First-principles data

Q: What does GGA-PBEsol give for a neutral O interstitial in MoGeSi (I4mm) (27-atom cell, from the pure elements)?
A: The ΔE<sub>f</sub> is 0.28 eV.

Task: estimate the SevenNet-l3i5 (machine-learned potential) result for a neutral Si monovacancy (VSi) (site 2 of 2) in GeSi<sub>3</sub>O<sub>8</sub> (C2/m) (36-atom cell, μ<sub>i</sub> = μ<sub>i</sub>(pure element)).
Answer: ΔE<sub>f</sub> 13.85 eV

Task: estimate the SevenNet-l3i5 (machine-learned potential) result for neutral antisite P on the Sn sublattice (PSn) in ZnSnAsP (Cc) (32-atom cell, μ<sub>i</sub> = μ<sub>i</sub>(pure element)).
Answer: ΔE<sub>f</sub> 0.86 eV

Q: What does DFT-LDA give for a neutral P monovacancy (VP) (site 3 of 3) in GaAl<sub>3</sub>P<sub>3</sub>As (Pmm2) (32-atom cell, μ<sub>i</sub> = μ<sub>i</sub>(pure element)) (remark: doubtful: it includes the strain energy of another functional's geometry)?
A: The ΔE<sub>f</sub> is 4.20 eV.